Computed values

Li2FeCl4 (lithium iron(II) chloride) in Cmmm, neutral point defect Cl_Li, 28-atom cell, from the pure elements / PBEsol / defect formation energy: 3.79 eV
antiperovskite lithium oxychloride, point defect Se_Cl, 1 in 8 / PET-OMat-S (machine-learned potential) / substitutional energy: 2.27 eV
zinc-blende GaP in F-43m, Ge substituting for Ga, 1 in 16 / PET-OMat-S (machine-learned potential) / substitutional energy: 1.02 eV
Ge2PdPt3Si2 in Pm / PBEsol (remark: doubtful: it includes the strain energy of another functional's geometry) / ΔE_mix vs. Pmc21 Pt2GeSi and Pmc21 Pd2GeSi: -3.175 meV/atom
AlAu2Mg in P63/mmc / PBEsol / mean density of states in a window of roughly ±0.4 eV centred on EF: 0.228 states/eV per atom
WP (tungsten phosphide), slab model of the (100) surface, about 9 Å thick / PBE / electron work function: 4.94 eV
Al4As2InP3(11-20) in R3m, 6.0 Å film / r2SCAN+rVV10 (remark: doubtful: it includes the strain energy of another functional's geometry) / surface energy σ: 1.04 J/m²
AuGaLi(110) in F-43m, 14.9 Å film / r²SCAN / electron work function: 3.54 eV
GaIn3N4 in Pm, neutral point defect v_Ga, 32-atom cell, from the pure elements / PBEsol+D3(BJ) (remark: doubtful: it includes the strain energy of another functional's geometry) / defect formation energy: 7.29 eV
SSeTe2Ti2, two-dimensional crystal / LAK (remark: doubtful: it includes the strain energy of another functional's geometry) / E_mix (reference: Ti2SSe3 and Ti2STe3 sheets of the same type): -6.096 meV/atom
Pb2STe in P3m1, (11-20) surface, 8.6 Å film / LDA / E_vac − E_VBM: 4.71 eV
Hg2Mg2S3Se(11-20) in R3m, 8.4 Å film / PBE+D3(BJ) / conduction band minimum below the vacuum level: 4.40 eV
K (potassium), slab model of the (110) surface, about 11 Å thick, with Pb for the outermost K / PBEsol+D3 / mean density of states in a window of roughly ±0.2 eV centred on EF: 1.339 states/eV per atom
As2Sb2Se2STe3 in P-1 / PET-OMat-S+D3(BJ) (machine-learned potential) / ΔE_mix vs. C2/m As2Sb2S3Te3 and C2/m As2Sb2Se3Te3: 5.315 meV/atom
MoPt2Si3 in Pmc21, Pd substituting for Pt (5-fold site), 25% Pd / PBEsol / length of lattice vector a: 3.484 Å / b: 9.140 Å / unit cell dimension c: 5.473 Å / ⟨d⟩ from the doped site to its 5 NNs: 2.453 Å / relative change in mean atomic volume: -0.386 %
tetragonal molybdenum dioxide, neutral point defect v_O, 24-atom cell / LDA / mean density of states in a window of roughly ±0.4 eV centred on EF: 0.669 states/eV per atom / spin polarisation near the Fermi level: 3.01 % / total magnetic moment per cell: 4.782 μB / largest local spin magnetic moment μ_spin: 1.131 μB